[MPB, on r²SCAN+rVV10 with the gap of HSE06] BeWN2 (space group #186): smallest centre-to-centre separation of a waveguide pair at λ = 1550 nm = 1035 nm
[MPB, on r²SCAN+rVV10 with the gap of HSE06] HgW2Se4 (space group #164): smallest centre-to-centre separation of a waveguide pair at λ = 1550 nm = 772 nm